Computed values

LAK + Boltzmann transport with a constant mean free path run on PdSe₆Ta₂ [C2/m], r2SCAN structure, axes b < c < a (remark: not checked against measurements; without dispersion, so weakly bound layers or chains may lie too far apart) finished: transverse orbital magnetoresistance Δρ/ρ (averaged over three axes, with field times mean free path at 100 T nm) = 3.9 %, transverse orbital magnetoresistance Δρ/ρ (averaged over three axes, with field times mean free path at 1000 T nm) = 100 %, longitudinal orbital magnetoresistance Δρ/ρ (averaged over three axes, with field times mean free path at 100 T nm) = 3.8 %, longitudinal orbital magnetoresistance Δρ/ρ (averaged over three axes, with field times mean free path at 1000 T nm) = 51 %
r2SCAN + Boltzmann transport with a constant mean free path run on Mo3S3Br [R-3], r2SCAN structure (remark: not checked against measurements) finished: transverse orbital magnetoresistance Δρ/ρ (averaged over three axes, with field times mean free path at 100 T nm) = 1.4 %, transverse orbital magnetoresistance Δρ/ρ (averaged over three axes, with field times mean free path at 1000 T nm) = 36 %, longitudinal orbital magnetoresistance Δρ/ρ (averaged over three axes, with field times mean free path at 100 T nm) = 1.2 %, longitudinal orbital magnetoresistance Δρ/ρ (averaged over three axes, with field times mean free path at 1000 T nm) = 25 %
LAK + Boltzmann transport with a constant mean free path run on BaBi3 [Pm-3m], r2SCAN structure (remark: not checked against measurements; without dispersion, so weakly bound layers or chains may lie too far apart; the lattice has imaginary phonons at 295 K in one or more functionals) finished: transverse orbital magnetoresistance Δρ/ρ (averaged over three axes, with field times mean free path at 100 T nm) = 2.1 %, transverse orbital magnetoresistance Δρ/ρ (averaged over three axes, with field times mean free path at 1000 T nm) = 46 %, longitudinal orbital magnetoresistance Δρ/ρ (averaged over three axes, with field times mean free path at 100 T nm) = 0.90 %, longitudinal orbital magnetoresistance Δρ/ρ (averaged over three axes, with field times mean free path at 1000 T nm) = 16 %
PBEsol + Boltzmann transport with a constant mean free path run on GeHfOs [P6̄2m], r2SCAN structure (remark: not checked against measurements) finished: transverse orbital magnetoresistance Δρ/ρ (averaged over three axes, with field times mean free path at 100 T nm) = 1.2 %, transverse orbital magnetoresistance Δρ/ρ (averaged over three axes, with field times mean free path at 1000 T nm) = 49 %, longitudinal orbital magnetoresistance Δρ/ρ (averaged over three axes, with field times mean free path at 100 T nm) = 0.53 %, longitudinal orbital magnetoresistance Δρ/ρ (averaged over three axes, with field times mean free path at 1000 T nm) = 12 %
PBEsol + Boltzmann transport with a constant mean free path run on 6R-CaGe₂, r2SCAN structure (remark: not checked against measurements) finished: transverse orbital magnetoresistance Δρ/ρ (averaged over three axes, with field times mean free path at 100 T nm) = 2.0 %, transverse orbital magnetoresistance Δρ/ρ (averaged over three axes, with field times mean free path at 1000 T nm) = 88 %, longitudinal orbital magnetoresistance Δρ/ρ (averaged over three axes, with field times mean free path at 100 T nm) = 0.70 %, longitudinal orbital magnetoresistance Δρ/ρ (averaged over three axes, with field times mean free path at 1000 T nm) = 18 %
r2SCAN + Boltzmann transport with a constant mean free path run on RbIn4 [I4/mmm], r2SCAN structure (remark: not checked against measurements) finished: transverse orbital magnetoresistance Δρ/ρ (averaged over three axes, with field times mean free path at 100 T nm) = 3.6 %, transverse orbital magnetoresistance Δρ/ρ (averaged over three axes, with field times mean free path at 1000 T nm) = 87 %, longitudinal orbital magnetoresistance Δρ/ρ (averaged over three axes, with field times mean free path at 100 T nm) = 1.3 %, longitudinal orbital magnetoresistance Δρ/ρ (averaged over three axes, with field times mean free path at 1000 T nm) = 19 %
PBEsol + Boltzmann transport with a constant mean free path run on Ni₃Sn [Pmmn], r2SCAN structure, axes a < c < b (remark: not checked against measurements) finished: transverse orbital magnetoresistance Δρ/ρ (averaged over three axes, with field times mean free path at 100 T nm) = 1.2 %, transverse orbital magnetoresistance Δρ/ρ (averaged over three axes, with field times mean free path at 1000 T nm) = 29 %, longitudinal orbital magnetoresistance Δρ/ρ (averaged over three axes, with field times mean free path at 100 T nm) = 0.89 %, longitudinal orbital magnetoresistance Δρ/ρ (averaged over three axes, with field times mean free path at 1000 T nm) = 18 %
r2SCAN + Boltzmann transport with a constant mean free path run on CaNi2Si [P63/mmc], r2SCAN structure (remark: not checked against measurements) finished: transverse orbital magnetoresistance Δρ/ρ (averaged over three axes, with field times mean free path at 100 T nm) = 2.0 %, transverse orbital magnetoresistance Δρ/ρ (averaged over three axes, with field times mean free path at 1000 T nm) = 25 %, longitudinal orbital magnetoresistance Δρ/ρ (averaged over three axes, with field times mean free path at 100 T nm) = 1.2 %, longitudinal orbital magnetoresistance Δρ/ρ (averaged over three axes, with field times mean free path at 1000 T nm) = 11 %
LAK + Boltzmann transport with a constant mean free path run on Te₄TiZr [P2/m], r2SCAN structure, axes b < c < a (remark: not checked against measurements; without dispersion, so weakly bound layers or chains may lie too far apart) finished: transverse orbital magnetoresistance Δρ/ρ (averaged over three axes, with field times mean free path at 100 T nm) = 3.9 %, transverse orbital magnetoresistance Δρ/ρ (averaged over three axes, with field times mean free path at 1000 T nm) = 95 %, longitudinal orbital magnetoresistance Δρ/ρ (averaged over three axes, with field times mean free path at 100 T nm) = 1.9 %, longitudinal orbital magnetoresistance Δρ/ρ (averaged over three axes, with field times mean free path at 1000 T nm) = 22 %
r2SCAN + Boltzmann transport with a constant mean free path run on La₂Te₅ [Cmcm], r2SCAN structure, axes a < c < b (remark: not checked against measurements; without dispersion, so weakly bound layers or chains may lie too far apart) finished: transverse orbital magnetoresistance Δρ/ρ (averaged over three axes, with field times mean free path at 100 T nm) = 3.4 %, transverse orbital magnetoresistance Δρ/ρ (averaged over three axes, with field times mean free path at 1000 T nm) = 200 %, longitudinal orbital magnetoresistance Δρ/ρ (averaged over three axes, with field times mean free path at 100 T nm) = 4.4 %, longitudinal orbital magnetoresistance Δρ/ρ (averaged over three axes, with field times mean free path at 1000 T nm) = 20 %
r2SCAN + Boltzmann transport with a constant mean free path run on CaZn₅ [P6/mmm], r2SCAN structure (remark: not checked against measurements) finished: transverse orbital magnetoresistance Δρ/ρ (averaged over three axes, with field times mean free path at 100 T nm) = 2.5 %, transverse orbital magnetoresistance Δρ/ρ (averaged over three axes, with field times mean free path at 1000 T nm) = 57 %, longitudinal orbital magnetoresistance Δρ/ρ (averaged over three axes, with field times mean free path at 100 T nm) = 1.1 %, longitudinal orbital magnetoresistance Δρ/ρ (averaged over three axes, with field times mean free path at 1000 T nm) = 17 %
PBEsol + Boltzmann transport with a constant mean free path run on La₂PbPd₂ [P4/mbm], r2SCAN structure (remark: not checked against measurements) finished: transverse orbital magnetoresistance Δρ/ρ (averaged over three axes, with field times mean free path at 100 T nm) = 2.2 %, transverse orbital magnetoresistance Δρ/ρ (averaged over three axes, with field times mean free path at 1000 T nm) = 51 %, longitudinal orbital magnetoresistance Δρ/ρ (averaged over three axes, with field times mean free path at 100 T nm) = 0.88 %, longitudinal orbital magnetoresistance Δρ/ρ (averaged over three axes, with field times mean free path at 1000 T nm) = 9.8 %